First-principles data

## gas-phase reaction AsH2(NEtMe) → AsH3 + MeN=CHMe
transition-state theory on PBE0-D3(BJ)//ωB97M-V results
remark: not checked against measurements
base-10 logarithm of the high-pressure limiting rate constant (in s⁻¹) at 200 °C: -14.4
base-10 logarithm of the high-pressure limiting rate constant (in s⁻¹) at 300 °C: -9.6
base-10 logarithm of the high-pressure limiting rate constant (in s⁻¹) at 400 °C: -6.1

## the gas-phase reaction AsH2(OEt) → AsH + EtOH
transition-state theory on PBE0-D3(BJ) results
remark: not checked against measurements; the products need a change of spin
base-10 logarithm of the high-pressure limiting rate constant (in s⁻¹) at 200 °C: -9.3
base-10 logarithm of the high-pressure limiting rate constant (in s⁻¹) at 300 °C: -5.3
base-10 logarithm of the high-pressure limiting rate constant (in s⁻¹) at 400 °C: -2.5

## gas-phase reaction Ti(NHMe)(NMe2)3 → TiH(NMe2)3 + HN=CH2
transition-state theory on ωB97M-V//PBE0-D3(BJ) results
remark: not checked against measurements
base-10 logarithm of the high-pressure limiting rate constant (in s⁻¹) at 200 °C: -10.0
base-10 logarithm of the high-pressure limiting rate constant (in s⁻¹) at 300 °C: -6.0
base-10 logarithm of the high-pressure limiting rate constant (in s⁻¹) at 400 °C: -3.2

## the gas-phase reaction Sb(NiPr2)3 → SbH(NiPr2)2 + iPrN=CMe2
transition-state theory on ωB97M(2)//PBE0-D3(BJ) results
remark: not checked against measurements
base-10 logarithm of the high-pressure limiting rate constant (in s⁻¹) at 200 °C: -11.7
base-10 logarithm of the high-pressure limiting rate constant (in s⁻¹) at 300 °C: -7.2
base-10 logarithm of the high-pressure limiting rate constant (in s⁻¹) at 400 °C: -4.1

## gas-phase reaction HfCl3(NHiPr) → HfHCl3 + HN=CMe2
transition-state theory on ωB97M-V//PBE0-D3(BJ) results
remark: not checked against measurements; the saddle lies below the separated products
base-10 logarithm of the high-pressure limiting rate constant (in s⁻¹) at 200 °C: -4.0
base-10 logarithm of the high-pressure limiting rate constant (in s⁻¹) at 300 °C: -0.8
base-10 logarithm of the high-pressure limiting rate constant (in s⁻¹) at 400 °C: 1.3

## the gas-phase reaction Si(NMe2)3(NEt2) → Si(NHEt)(NMe2)3 + C2H4
transition-state theory on CCSD(T)//PBE0-D3(BJ) results
remark: not checked against measurements
base-10 logarithm of the high-pressure limiting rate constant (in s⁻¹) at 200 °C: -18.7
base-10 logarithm of the high-pressure limiting rate constant (in s⁻¹) at 300 °C: -13.1
base-10 logarithm of the high-pressure limiting rate constant (in s⁻¹) at 400 °C: -9.2

## the gas-phase reaction InCl2(NHtBu) → InCl2(NH2) + Me2C=CH2
transition-state theory on CCSD(T)//PBE0-D3(BJ) results
remark: not checked against measurements
base-10 logarithm of the high-pressure limiting rate constant (in s⁻¹) at 200 °C: -16.4
base-10 logarithm of the high-pressure limiting rate constant (in s⁻¹) at 300 °C: -11.2
base-10 logarithm of the high-pressure limiting rate constant (in s⁻¹) at 400 °C: -7.5

## gas-phase reaction GeMe3(NiPr2) → GeHMe3 + iPrN=CMe2
transition-state theory on PBE0-D3(BJ) results
remark: not checked against measurements
base-10 logarithm of the high-pressure limiting rate constant (in s⁻¹) at 200 °C: -18.5
base-10 logarithm of the high-pressure limiting rate constant (in s⁻¹) at 300 °C: -12.9
base-10 logarithm of the high-pressure limiting rate constant (in s⁻¹) at 400 °C: -9.0

## gas-phase reaction In(OiPr)3 → InH(OiPr)2 + Me2CO
transition-state theory on PBE0-D3(BJ) results
remark: not checked against measurements
base-10 logarithm of the high-pressure limiting rate constant (in s⁻¹) at 200 °C: 1.0
base-10 logarithm of the high-pressure limiting rate constant (in s⁻¹) at 300 °C: 3.4
base-10 logarithm of the high-pressure limiting rate constant (in s⁻¹) at 400 °C: 5.1

## the gas-phase reaction La(tBu)3 → LaH(tBu)2 + Me2C=CH2
transition-state theory on ωB97M-V//PBE0-D3(BJ) results
remark: not checked against measurements; the saddle lies below the separated products
base-10 logarithm of the high-pressure limiting rate constant (in s⁻¹) at 200 °C: 7.1
base-10 logarithm of the high-pressure limiting rate constant (in s⁻¹) at 300 °C: 8.2
base-10 logarithm of the high-pressure limiting rate constant (in s⁻¹) at 400 °C: 8.9

## gas-phase reaction SiH3(OMe) → SiH4 + HCHO
transition-state theory on ωB97M(2)//PBE0-D3(BJ) results
remark: not checked against measurements
base-10 logarithm of the high-pressure limiting rate constant (in s⁻¹) at 200 °C: -22.1
base-10 logarithm of the high-pressure limiting rate constant (in s⁻¹) at 300 °C: -16.0
base-10 logarithm of the high-pressure limiting rate constant (in s⁻¹) at 400 °C: -11.7

## gas-phase reaction SnH3(SMe) → SnH2 + MeSH
transition-state theory on r²SCAN-D4//PBE0-D3(BJ) results
remark: not checked against measurements
base-10 logarithm of the high-pressure limiting rate constant (in s⁻¹) at 200 °C: -3.7
base-10 logarithm of the high-pressure limiting rate constant (in s⁻¹) at 300 °C: -0.7
base-10 logarithm of the high-pressure limiting rate constant (in s⁻¹) at 400 °C: 1.4